First-principles data

| compound | space group | theory | remark | ΔE_f [eV atom⁻¹] |
|---|---|---|---|---|
| W9NbTa2 | Immm | r2SCAN+SOC | - | -0.08 |
| WAlLaO6 | P312 | SCAN+rVV10 | doubtful: it includes the strain energy of another functional's geometry | -3.15 |
| BiGa2SbO8 | Cmmm | PBEsol | - | -1.46 |
| CdMgTe2 | R3m | r2SCAN+rVV10+SOC | doubtful: it includes the strain energy of another functional's geometry | -0.76 |
| TlHgYMg | F-43m | vdW-DF3-opt1 | doubtful: it includes the strain energy of another functional's geometry | -0.42 |
| SnLaMg | I4/mmm | PBEsol | - | -0.64 |
| TaHf2Te6 | C2/m | rev-vdW-DF2 | - | -0.62 |
| Be2Pb2PAs3 | C2 | PBEsol | - | 0.00 |
| Ti3Cu3O | Fd-3m | mBEEF | doubtful: it includes the strain energy of another functional's geometry | -0.89 |
| AgSi2Bi2As | Cc | PBEsol | - | 0.28 |
| Cu3PtY2La2 | Pmm2 | LDA | doubtful: it includes the strain energy of another functional's geometry | -0.40 |
| Mg2BaN2O8 | P-3 | PBEsol | - | -1.43 |